First-principles data

At the r²SCAN+rVV10 level, a Pca2_1 HfO2 (100) slab in vacuum (4 cation layers) (polar axis c, bare) (remark: not checked against measurements) shows an average bond length of 2-fold coordinated surface O of 2.01 Å, an average Bader charge of 2-fold coordinated surface O of -1.27 e, an average bond length of 3-fold coordinated surface O of 2.08 Å, an average Bader charge of 3-fold coordinated surface O of -1.31 e, an average bond length of 4-fold coordinated surface O of 2.23 Å and an average Bader charge of 4-fold coordinated surface O of -1.33 e.
According to ωB97M-V//PBE0-D3(BJ), the gas-phase reaction ReO3(OH) → ReO3 + OH (remark: not checked against measurements) has a BDE_298 of 431.6 kJ/mol, a Δ_rG (298 K, 1 bar) of 386 kJ/mol, a Δ_rG (500 K, 1 bar) of 356 kJ/mol and a Δ_rG (700 K, 1 bar) of 326 kJ/mol.
According to rev-vdW-DF2//r²SCAN+rVV10, atomic Cl adsorbed on bare tetragonal SrTiO3(001), TiO2-ended (coverage 0.83 per nm²) (remark: not checked against measurements; a self-trapped state could be lower; the gap nearly closes, so it's sensitive to the cell and method; the real surface's reconstruction is left out) has an adsorption energy (negative if bound) of -2.02 eV and an adsorption energy with respect to 1/2 Cl2(g) of -0.61 eV.
According to ωB97X-D3(BJ), gaseous IrI(CO)2⁺ (doublet, cation of: dicarbonyliodoiridium) has a zero-point vibrational energy of 0.482 eV, a lowest harmonic wavenumber ν̃_min of 52 cm-1 and a maximum harmonic wavenumber ν̃_max of 2280 cm-1.
According to non-spin-polarized r²SCAN+rVV10//rev-vdW-DF2 in VASP, the surface reaction RuOF3_ads → RuOF2_ads + F_ads on single-crystal Ru(0001) (remark: the same calculation in rev-vdW-DF2 missed its lab check; these minima needn't be the lowest) has a ΔE‡_fwd relative to the local minimum adjoining the TS on the reactant side of 0.091 eV and a reverse barrier from the local minimum just after the transition state of 0.592 eV.
According to PBE0-D3(BJ) on r²SCAN+rVV10 geometries, one Ne atom in carbon-doped oxide (SiCOH) with one CH3 per Si (amorphous Si22C22O33H66 model) (at one cell's bottleneck, centred 1.44 Å from the nearest atom of the undisturbed glass, closest contact Ne to H 2.37 Å) (remark: not checked against measurements; the glass is a bond-switching model) has an activation energy of permeability (peak of the lowest-barrier path across the glass, gas-phase reference) of 0.30 eV and a migration barrier from the lowest-energy site to the highest saddle point on the most favorable path through the glass of 0.36 eV.
At the HSE06 on r²SCAN geometries level, an O atom (neighbours Ga at 1.91 Å (which has 3 O), Zn at 2.00 Å (5 O), In at 2.17 Å (5 O), In at 2.33 Å (5 O); 3.26 Å from the defect) at an O vacancy (charge +1; the missing O was bonded to 2 In and 1 Ga; nearest metals Ga at 2.0 Å, In at 2.3 Å, In at 2.7 Å, Zn at 3.6 Å and Ga at 3.8 Å) in amorphous oxide with a metal composition of In:Ga:Zn = 10:1:1 (remark: not checked against measurements; a learned potential made the glass; this form is never the stable one in HSE06) shows a ¹⁷O Fermi contact term of -48.7 MHz, an oxygen-17 principal hyperfine parameter A of smallest magnitude of -42.7 MHz, a principal ¹⁷O hyperfine coupling constant of intermediate magnitude of -43.0 MHz and a largest-magnitude ¹⁷O A-tensor principal component of -60.2 MHz.
At the harmonic transition-state theory on optB88-vdW//rev-vdW-DF2 level, the reaction BN* → B* + N* on Si-terminated IrSi(011) (axes b < a < c) (remark: the same calculation in rev-vdW-DF2 missed its lab check on barriers) shows a log10 of the forward rate constant in s⁻¹ at 200 °C of -16.9, a log10 of the forward rate constant in s⁻¹ at 300 °C of -11.7, a log10 of the forward rate constant in s⁻¹ at 400 °C of -8.0 and a log10 of the reverse rate constant in s⁻¹ at 300 °C, per site at unit coverages of 7.9.
According to r²SCAN on r²SCAN+rVV10 geometries, one N2 molecule in porous methylated silica glass (SiCOH) containing two CH3 groups per three Si (modeled by Si27C18O45H54) (at one cell's lowest site, centred 3.05 Å from the nearest atom of the undisturbed glass, closest contact N to H 2.83 Å) (remark: not checked against measurements; the glass is a bond-switching model) has an incorporation energy E_inc (free-gas reference, negative means bound) of -0.04 eV.
At the transition-state theory on HSE06-D3(BJ)//r²SCAN+rVV10 level, (1,3-cyclohexadiene)(p-cymene)ruthenium adsorbed on a full inhibitor layer of acetic acid (bound by AcOH + OH* → C2H3O2* + H2O; 3.4 per nm²) on non-crystalline SiO2 with 4.1 surface OH groups per square nanometer (1.45 nm² cell) (remark: not checked against measurements; one patch of a glass that a learned potential made; the slab has a lower form; with estimated vibrations) shows an Arrhenius activation energy of molecular desorption at 250 °C of 0.81 eV, a log10 k_des (k_des in s⁻¹) for desorption of the intact molecule at 150 °C of 9.3, a log10 k_des (k_des in s⁻¹) for desorption of the intact molecule at 250 °C of 11.1 and a log10 k_des (k_des in s⁻¹) for desorption of the intact molecule at 350 °C of 12.4.
According to r²SCAN with a full core hole, a random O atom in amorphous oxide with a metal composition of In:Ga:Zn = 5:1:6 (defect-free) (remark: such values missed their lab check; a learned potential made the glass) has a centre of gravity of the oxygen K-edge absorption spectrum in the range 528–548 eV (broadened by 1 eV, calibrated to the experimental ZnO peak), mean for the 5 sites with 3 In and 1 Zn nearest neighbours of 538.25 eV and a centre of gravity of the oxygen K-edge absorption spectrum in the range 528–548 eV (broadened by 1 eV, calibrated to the experimental ZnO peak), mean for the 5 sites with 1 In and 3 Zn nearest neighbours of 538.62 eV.
At the LAK ΔSCF on r²SCAN geometries level, an O atom (neighbours Ga at 1.83 Å (which has 5 O), Ga at 1.93 Å (5 O), In at 2.15 Å (5 O); 1.93 Å from the defect) at an O vacancy holding one H (charge -1; as H on metal; the missing O was bonded to 1 In and 2 Ga; nearest metals Ga at 1.6 Å, Ga at 2.2 Å, In at 2.5 Å, Ga at 2.7 Å and Ga at 3.5 Å) in amorphous oxide with a metal composition of In:Ga:Zn = 2:3:1 (remark: not checked against measurements; a learned potential made the glass; it may ionize in a larger cell; metals trap two of the electrons, and in HSE06 such forms are almost never as stable as charge +1; without the cell's charged background, about 0.2 eV higher per unit of positive charge) shows an O 1s core-level binding energy shift relative to the O average in the defect-free film of -0.71 eV.
At the ωB97M-V/SMD//B3LYP-D4 with 12 explicit outer waters and a learned potential's vibrations level, the aqueous conversion of [Zn(C2H3O3)(H2O)4]⁺ (octahedral, singlet, ligand bound by 1 alcohol OH and 1 carboxyl O, protonated at coordinated alcohol O) to [Zn(C2H3O3)(H2O)5]⁺ (octahedral, singlet, ligand bound by 1 carboxyl O, protonated at alcohol O) (balanced by liquid water; ligand, in any protonation state: glycolate) (remark: not checked against measurements; unsure by about 10 kJ/mol) shows a standard ΔG at 25 °C of 11.0 kJ/mol.
According to LAK + Landauer transport, the fcc Cu(001)/O/fcc Cu(001) junction with 7 O atoms per nm² (listed from the bottom up, close-packed rows parallel) (remark: the same calculation in r2SCAN missed its lab check on sharp joins of pure metals; an idealized interface) has an area-normalized resistance of 0.904 fΩ m², an average electron reflection coefficient of 50.0 % and a specific Landauer conductance (per unit area) of 0.5537 ×10¹⁵ S/m².
At the DFT-r2SCAN level, the Co adatom on Si-terminated fluorite CoSi2(311) (ideal cut, lowest-energy termination) (remark: this method missed its lab check on pure metals' adatoms; its lowest form is Si vacancy plus Si adatom plus Co adatom; this ideal face wouldn't be stable in equilibrium) shows a hopping barrier along [0-11] of 1.25 eV, an effective diffusion barrier along [0-11], formation energy plus migration barrier, stoichiometric crystal at 300 °C of 1.74 eV, a diffusion barrier along [0-11] measured from the lowest-energy metastable state on the pathway of 1.07 eV and a transition-state energy relative to the unreconstructed defect for migration along [0-11] of 1.20 eV.
At the ωB97X-D3(BJ) level, gaseous La(tBu)Cl2 (name: (tert-butyl)dichlorolanthanum) shows a zero-point vibrational energy of 3.299 eV.
At the DFT-r2SCAN level, a Zn atom (bonded to 4 O; 2.58 Å from the defect) at interstitial H (charge +1; as a hydroxyl; nearest metals Ga at 2.4 Å, Zn at 2.6 Å, In at 2.7 Å, Ga at 2.8 Å and In at 2.9 Å) in amorphous oxide with a metal composition of In:Ga:Zn = 2:2:1 (remark: not checked against measurements; a learned potential made the glass; without the cell's charged background, about 0.2 eV higher per unit of positive charge; with the core hole its sign may differ) shows an initial-state ΔBE(Zn 1s) vs. the Zn mean in the defect-free film of 0.23 eV and an initial-state zinc 1s core-electron binding energy minus that of the same atom without the defect of 0.48 eV.
At the RPBE//r²SCAN+rVV10 level, the reaction HCl(g) → HCl(surface, split or whole) on HCl/α-Al2O3(0001) adsorption system (2.9 molecules nm⁻², initially clean surface) (1.37 nm² cell) (remark: not checked against measurements) shows a cumulative average reaction energy up to this coverage, starting from zero of -1.74 eV and a mean differential reaction energy over the coverage step from 0.7 per nm² to this coverage of -1.71 eV.
According to DFT-r2SCAN, the 14 O atoms (those within 4 Å of the defect) at an O vacancy (charge 0; the missing O was bonded to 2 In, 1 Ga and 1 Zn; nearest metals In at 1.9 Å, Zn at 2.0 Å, Ga at 2.0 Å, In at 2.1 Å and Zn at 3.3 Å) in amorphous-phase InGaZnO4 (remark: not checked against measurements; a learned potential made the glass) has a mean initial-state ΔE_B(O 1s) relative to the same atoms with no defect of -0.05 eV.
According to HSE06 at r²SCAN's lattice, the N-O pair (N_i–O_i) in 4H-silicon carbide (space group P6_3mc, hexagonal) (4H polytype, charge +1, Cs symmetry) has a mean separation of the defect's nitrogen atom from 2 neighbouring carbon atoms of 1.458 Å and a length of the defect's O-C bond of 1.437 Å.
According to RPBE + transition-state theory with a kT/h prefactor, a near-interface Si dangling bond with three Si back-bonds at Al2O3/Si(001) (0.9 Å into the Si from interface 1, the upper (001) face of Si against Al2O3, total charge 0, reaction: Si-H + HF → Si-F + H2) (remark: one path at one site in one model; the bonds that change differ from those named; not checked against measurements) has a log10 k_f (k_f in s⁻¹, ZPE-corrected) at 125 °C of -6.8, a log10 k_f (k_f in s⁻¹, ZPE-corrected) at 400 °C of 1.5, a log10 of the backward rate constant in s⁻¹, including ZPE correction, at 125 °C of -6.8 and a log10 of the backward rate constant in s⁻¹, including ZPE correction, at 400 °C of 1.5.
According to optB88-vdW//rev-vdW-DF2, the reaction MoCl3* → MoCl2* + Cl* on Si-terminated tetragonal MoSi2(112) (remark: the same calculation in rev-vdW-DF2 missed its lab check) has a forward activation barrier from the adsorbed reactant of 0.21 eV.
At the ωB97M-V//ωB97X-D3(BJ) level, the gas-phase dissociative electron attachment e⁻ + FeCp(SiH3)(CO)2 → FeCp(SiH3)(CO)⁻ + CO (remark: not checked against measurements; the double hybrid and the other functionals disagree) shows a thermochemical reaction threshold ΔE(0 K) of 0.12 eV.
According to ωB97M-V/SMD//B3LYP-D4 with no outer waters, [Al(C3H5O3)(H2O)4]²⁺ dissolved in water (octahedral, singlet, ligand bound by 1 alcohol OH and 1 carboxyl O, protonated at coordinated alcohol O; ligand, in any protonation state: L-lactate) has an intrinsic atomic orbital (IAO) charge of the Al atom of 1.54 e, an intrinsic atomic orbital charge on the L-lactate ligand of -0.46 e, a ⟨q_IAO⟩ of the H₂O ligands of 0.23 e and an IAO partial charge of the most positively charged hydrogen atom of 0.462 e.
According to DD-RSH-CAM, a Zr substitutional on Ga (Zr_Ga) in ordered Ga0.125Al0.875N (space group Cm, monoclinic) (an ordered alloy) (remark: less sure for a partly filled d or f shell; a lower state may be missing; this method missed its lab check) has a charge-state transition level (0/+) referenced to the VBM of 5.14 eV, a charge-state transition level (0/+) under the CBM of 0.85 eV, a charge-state transition level (-/0) referenced to the VBM of 5.81 eV and a charge-state transition level (-/0) under the CBM of 0.18 eV.
According to rev-vdW-DF2//r²SCAN+rVV10, the etch step HF(g) → F (on 1 Ir) + H (on 1 O) (HF splitting its H-F bond, starting over Ir and O) on Ir(111), with a quarter layer of O in fcc hollows (2×2) (1.02 nm² cell) (remark: not checked against measurements) has an activation energy E_a, referenced to the adsorbed state of 0.18 eV, an E_TS relative to the separated reactants of -0.07 eV, a backward reaction barrier of 0.31 eV and an overall barrier (largest rise from any state to a later one) of 0.18 eV.
At the harmonic transition-state theory on optB88-vdW//rev-vdW-DF2 level, the reaction SiH2Cl2* → SiHCl2* + H* on Ni/Si-terminated NiSi(111) precovered with 1.9 acac per nm² (1.54 nm² cell, acac: acetylacetonate) (remark: the same calculation in rev-vdW-DF2 missed its lab check on clean surfaces' barriers) shows a log10 of the forward rate constant in s⁻¹ at 200 °C of 12.9, a log10 of the forward rate constant in s⁻¹ at 300 °C of 13.0, a log10 of the forward rate constant in s⁻¹ at 400 °C of 13.0, a log10 of the reverse rate constant in s⁻¹ at 300 °C, per site at unit coverages of 3.3 and a log10 of the unblocked reaction probability per gas-surface encounter at 300 °C (no blocking by the layer) of -0.1.
According to DFT-r2SCAN, an In atom (neighbours O at 2.03, 2.08, 2.12, 2.12 and 2.25 Å; nearest metal Ga at 3.00 Å; 2.3 Å from the defect) at an O vacancy (charge +2; the missing O was bonded to 3 In; nearest metals In at 2.3 Å, In at 2.5 Å, In at 2.7 Å, Ga at 3.3 Å and Ga at 3.9 Å) in amorphous oxide with a metal composition of In:Ga:Zn = 1:2:1 (remark: not checked against measurements; a learned potential made the glass; without the cell's charged background, about 0.2 eV higher per unit of positive charge; with the core hole its sign may differ) has an initial-state ΔBE(In 1s) vs. the In mean in the defect-free film of 0.04 eV and an initial-state indium 1s core-electron binding energy minus that of the same atom without the defect of 0.85 eV.
At the ωB97X-D3(BJ) level, the product complex (PC) of CH3CH2OH(g) + Si(OCH3)(OSiH3)3(g) → CH3OH(g) + Si(OSiH3)3(OCH2CH3)(g) (singlet; second reactant: a molecular model of a methoxy group; surface modeled: silica) shows a Si–O distance (bond formed in the reaction) of 1.64 Å and a Mayer bond order of the Si–O bond formed in the reaction of 1.14.
At the r²SCAN+rVV10 level, benzene adsorbed on bare anatase TiO2(101) (coverage 0.86 per nm², intact) shows a net Bader charge of the adsorbate of 0.05 e and a ΔE_vac on adsorption of -0.30 eV.
At the transition-state theory on optB88-vdW//r²SCAN+rVV10 level, the reaction N-H* + HfCp(NMe2)3 → N-Hf(C5H5)(NMe2)2* + HNMe2 (HfCp(NMe2)3 = (cyclopentadienyl)tris(dimethylamido)hafnium) at a full inhibitor layer of 2,2,6,6-tetramethyl-3,5-heptanedione (enol) (bound by Hthd + NH2* → C11H19O2* + NH3; 1.7 per nm²) on a-Si3N4 with 4.3 NH2/nm² and 4.3 NH/nm² (1.16 nm² cell, gas at 10 Pa) (remark: not checked against measurements; from a constrained structure, not a true saddle; its edge-sharing tetrahedra may be unusually reactive; one patch of a glass that a learned potential made; the final products' energy is unknown; the slab has a lower form; with estimated vibrations) shows a log10 of net reaction events per site per second at 150 °C, disregarding competing reactions of -81.8, a log10 of net reaction events per site per second at 250 °C, disregarding competing reactions of -67.0 and a log10 of net reaction events per site per second at 350 °C, disregarding competing reactions of -56.9.
According to DFT-r2SCAN, Si_db + H (site back-bonded to three Si) near the interface of a HfO2 film on a Si(001) substrate (0.6 Å into the Si from interface 1, the upper (001) face of Si against HfO2) (remark: one site in one model; a lower structure may be missing; the same calculation in HSE06 missed its lab check) has a binding energy with respect to atomic H (positive = exothermic binding), q = 0 → 0 of 3.30 eV, a binding energy relative to an isolated H atom with the Fermi level at the Si valence band maximum (positive = bound) of 3.30 eV, a H detachment energy to a free atom (electron chemical potential at Si midgap, positive if bound) of 3.30 eV and a hydrogen binding energy referenced to the free atom for a Fermi level at the silicon conduction band edge (positive when bound) of 3.16 eV.